DFT results

At the r2SCAN level, FeCoPt2 (P4/mmm) shows a formation enthalpy of -0.29 eV/atom.
According to r2SCAN, Y2Co3IrP4 (P-4m2) has a formation enthalpy of -1.03 eV/atom.
According to r2SCAN, Tc2CuTlO8 (C2/m, no. 12) has a formation enthalpy of -1.37 eV/atom.
At the r²SCAN+rVV10 level, LiCdSb (F-43m) shows a formation enthalpy of -0.45 eV/atom.
According to r2SCAN, AlSr2Ge (Amm2, no. 38) has a formation enthalpy of -0.53 eV/atom.
At the r²SCAN+rVV10 level, BiPd4Ba2Sb3 (P-4m2, no. 115) shows a formation enthalpy of -0.84 eV/atom.
At the r²SCAN+U level, FeZnRb5CsO5 (Cm, no. 8) shows a formation enthalpy of -1.44 eV/atom.
At the r2SCAN level, InRh2Y (P4/mmm, no. 123) shows a formation enthalpy of -0.82 eV/atom.
At the r2SCAN level, Sc4Ag2GaAl (R-3m) shows a formation enthalpy of -0.44 eV/atom.
At the r2SCAN level, Np2SrRb3O9 (P-3m1, no. 164) shows a formation enthalpy of -2.72 eV/atom.
According to r2SCAN, In3ZrLa12 (P4/mmm, no. 123) has a formation enthalpy of -0.24 eV/atom.
According to r²SCAN+U, Cr5P4O16 (P-1, no. 2) has a formation enthalpy of -2.35 eV/atom.
At the r2SCAN level, A15 Ta3Sb shows a formation enthalpy of -0.16 eV/atom.
At the r2SCAN level, AlAu2Nb2 (Cmmm, no. 65) shows a formation enthalpy of -0.28 eV/atom.
At the r2SCAN level, In2TiMg (P4/mmm, no. 123) shows a formation enthalpy of -0.21 eV/atom.
According to r²SCAN+U, ZnVMoO4 (C2/c) has a formation enthalpy of -2.10 eV/atom.
At the r2SCAN level, RuW3V6 (P21/m, no. 11) shows a formation enthalpy of -0.18 eV/atom.
According to r2SCAN, In2Ni9Ta (P4/mmm, no. 123) has a formation enthalpy of -0.17 eV/atom.
At the r2SCAN level, SnRh3CaGe (P-6m2, no. 187) shows a formation enthalpy of -0.65 eV/atom.
According to r2SCAN, OsFeTe4 (P2/m, no. 10) has a formation enthalpy of -0.10 eV/atom.
At the r²SCAN+rVV10 level, CH6BeBr3P (Pc, no. 7) shows a formation enthalpy of -0.49 eV/atom.
According to r²SCAN+U+rVV10, Ti3SCl7 (P3, no. 143) has a formation enthalpy of -1.82 eV/atom.
According to r2SCAN, Ni3CuSe6 (R3, no. 146) has a formation enthalpy of -0.24 eV/atom.
At the r²SCAN+U level, U3Ba4KO12 (Im-3m, no. 229) shows a formation enthalpy of -3.31 eV/atom.
According to r2SCAN, GaCuZrGe (P4/nmm, no. 129) has a formation enthalpy of -0.45 eV/atom.
According to r2SCAN, HfCoNaS3 (P21/m, no. 11) has a formation enthalpy of -1.37 eV/atom.
According to r2SCAN, TaHfC (P3m1, no. 156) has a formation enthalpy of -0.68 eV/atom.
At the r2SCAN level, Zn7PdY2 (P-4m2, no. 115) shows a formation enthalpy of -0.42 eV/atom.
According to r2SCAN, Cu6Y2Sr2Ba2O13 (Fmm2, no. 42) has a formation enthalpy of -2.09 eV/atom.
According to r2SCAN, W5V5Si6 (Cm, no. 8) has a formation enthalpy of -0.41 eV/atom.
According to r2SCAN, VTaMgO6 (P42nm, no. 102) has a formation enthalpy of -2.82 eV/atom.
According to r²SCAN+rVV10, Nb2CS2 (R-3m) has a formation enthalpy of -1.05 eV/atom.